formula	case	method	remark	Si IAO charge (ground state) [e]
HfO2/SiO2/Si0.75Ge0.25(001) (channel strained to Si)	Si atom (bonded to 4 O at 1.60 to 1.67 Å; 2.7 Å from the defect's centre; 2.4 Å into the amorphous SiO2 from the Si0.75Ge0.25/SiO2 interface at the channel's lower face) at interstitial H (charge +1; 2.8 Å into the amorphous SiO2 from the SiO2/HfO2 interface nearest the channel's lower face) in a stack	HSE06	one small model of the interface; the alloy is an ordered stand-in	1.82
Si3N4 on the polar faces of Al0.25Ga0.75N	Si atom (bonded to 1 H at 1.51 Å and 3 N at 1.68 to 1.78 Å; 2.3 Å from the defect's centre; 2.1 Å into the amorphous Si3N4 from the interface at the metal face (0001) of Al0.25Ga0.75N) at interstitial H (charge +1; 1.8 Å into the amorphous Si3N4 from the interface at the metal face (0001) of Al0.25Ga0.75N) in a stack	HSE06	one small model of the interface; includes a wider rearrangement of the stack; a bond of the stack has broken	1.23
nitrided SiO2 on the polar faces of 4H-SiC	Si atom (bonded to 4 C at 1.85 to 1.93 Å; 1.8 Å from the defect's centre; 1.4 Å into the 4H-SiC from the interface at the C face (000-1) of 4H-SiC) at a C dangling bond (backed by three Si) (charge 0; spin moment 1 μB; 1.0 Å into the 4H-SiC from the interface at the C face (000-1) of 4H-SiC) in a stack	HSE06	one small model of the interface	1.05
fully strained Si0.5Ge0.5 on Si(001)	Si atom (bonded to 2 Si at 2.36 to 2.37 Å and 1 Ge at 2.56 Å; 2.0 Å from the defect's centre; 0.8 Å into the Si from the interface) at a Ge vacancy (charge 0; 0.7 Å into the Si0.5Ge0.5 from the interface) in a stack	HSE06	one small model of the interface; includes a wider rearrangement of the stack; atoms move off their sites	0.01
SiO2 on (1-100) GaN	Si atom (bonded to 3 O at 1.61 to 1.63 Å and 1 Si at 2.41 Å; 1.2 Å from the defect's centre; 4.6 Å into the amorphous SiO2 from the interface) at an O vacancy (charge 0; 4.3 Å into the amorphous SiO2 from the interface) in a stack	HSE06	one small model of the interface	1.38
SiO2/Si3N4	Si atom (bonded to 3 O at 1.65 to 1.70 Å and 1 Si at 2.36 Å; 1.3 Å from the defect's centre; 1.5 Å into the amorphous SiO2 from the interface) at an O vacancy (charge -2; 0.4 Å into the amorphous SiO2 from the interface) in a stack	HSE06	one small model of the interface; the carrier is trapped on other atoms nearby	1.36
SiO2-covered Si(001) strained by 1.5% in biaxial compression	Si atom (bonded to 4 O at 1.53 to 1.68 Å; 1.5 Å from the defect's centre; 4.0 Å into the amorphous SiO2 from the interface) at an O dangling bond (backed by one Si) (charge -1; 5.4 Å into the amorphous SiO2 from the interface) in a stack	HSE06	one small model of the interface	1.72
SiO2 on diamond(111)	Si atom (bonded to 4 O at 1.61 to 1.62 Å; 4.5 Å into the amorphous SiO2 from the interface) in a stack	HSE06	one small model of the interface	1.86